Simulation summary

1. Sn2Cd2STe2Se in Pm: r2SCAN+rVV10 mean distance from the Cd site to its 3 nearest neighbours 2.873 Å